Computed values

[DFT (r2SCAN)] Eu(OH)Br (space group #12): effective mass of electrons = 0.38 m0
[DFT (r2SCAN)] K2BaP2O7 (space group R32): effective mass of electrons = 0.54 m0
[r2SCAN+rVV10] Rb3LuP2 (space group Ibam): effective mass of electrons = 0.40 m0
[r2SCAN+rVV10] CuPdBr4 (space group C2/m): effective mass of electrons = 6.60 m0
[r2SCAN+rVV10] PSe3Cl (space group #4): effective mass of electrons = 0.84 m0
[r2SCAN+rVV10] C24H22K2O12P4 (space group #2): effective mass of electrons = 10.00 m0
[r2SCAN+rVV10] RbLaUS4 (space group Imma): effective mass of electrons = 5.30 m0
[DFT (r2SCAN)] Ca2ZrTiN4 (space group #10): effective mass of electrons = 0.35 m0
[r2SCAN+rVV10] C9H5N (space group P-1): effective mass of electrons = 2.70 m0
[r2SCAN+U] Mn3Fe2O8 (space group C2/m): effective mass of electrons = 1.50 m0
[DFT (r2SCAN)] CsNa2VO4 (space group #121): effective mass of electrons = 2.10 m0
[r2SCAN+rVV10] CsMnScS3 (space group Cmcm): effective mass of electrons = 1.50 m0
[r2SCAN+rVV10] C16H17NO6 (space group #2): effective mass of electrons = 46.00 m0
[r2SCAN+rVV10] Cs2MgPuBr6 (space group #225): effective mass of electrons = 0.28 m0
[r2SCAN+U] ScZrMoO6 (space group #102): effective mass of electrons = 4.50 m0
[r2SCAN+U] LiMgMoCl6 (space group #163): effective mass of electrons = 11.00 m0